Al1 F6 Ir1 (R3̄)
functional: DFT (r2SCAN)
electron polaron mass: 18 m_e

alpha-P₃N₅ (C2/c)
functional: DFT (r2SCAN)
electron polaron mass: 1.8 m_e

Ca1 O4 Sb2 (C2/m)
functional: r2SCAN+rVV10 and r2SCAN
electron polaron mass: 1.9 m_e
hole polaron mass: 3.2 m_e

O10 P2 Sn5 (P1̄)
functional: DFT (r2SCAN)
electron polaron mass: 2.8 m_e

orthorhombic Sc₂W₃O₁₂
functional: DFT (r2SCAN)
electron polaron mass: 4.8 m_e

ordered Sr₀.₅Ca₀.₅O₂ (C2)
functional: DFT (r2SCAN)
electron polaron mass: 4.1 m_e
hole polaron mass: 6.6 m_e

O1-NiO₂ (P3̄m1)
functional: r2SCAN+U+rVV10 and r2SCAN+U
electron polaron mass: 0.97 m_e
hole polaron mass: 3.3 m_e

O3 Sc1 Y1 (Ibca)
functional: DFT (r2SCAN)
electron polaron mass: 1.6 m_e

KNb3O8 (Cmcm)
functional: DFT (r2SCAN)
electron polaron mass: 3.6 m_e

Ga1 S3 Sc1 (Pnma)
functional: DFT (r2SCAN)
electron polaron mass: 2.5 m_e
hole Frohlich coupling: 1.81
hole polaron binding: 80 meV
hole polaron mass: 1.9 m_e

Ca1 N1 O2 Ta1 (Pmc2₁)
functional: DFT (r2SCAN)
electron polaron mass: 1.3 m_e

αII-VO(PO₄)
functional: r2SCAN+rVV10 and r2SCAN
electron polaron mass: 8.0 m_e

Al2 As2 Cs2 O7 (Imm2)
functional: DFT (r2SCAN)
electron polaron mass: 3.8 m_e

C2 N2 S2 Sn1 (P1̄)
functional: r2SCAN+rVV10 and r2SCAN
electron polaron mass: 5.1 m_e
hole polaron mass: 2.6 m_e

Ca1 O2 (C2/c)
functional: DFT (r2SCAN)
electron polaron mass: 5.5 m_e

Ca1 Cu1 F6 Rh1 (P4₂nm)
functional: DFT (r2SCAN)
electron polaron mass: 4.0 m_e

O11 Te4 Y2 (C2/c)
functional: DFT (r2SCAN)
electron polaron mass: 5.8 m_e
hole polaron mass: 7.4 m_e

In1 Li1 O8 W2 (C2/c)
functional: DFT (r2SCAN)
electron polaron mass: 9.3 m_e
hole polaron mass: 7.7 m_e

CaMg3(CO3)4 (R32)
functional: DFT (r2SCAN)
electron polaron mass: 7.6 m_e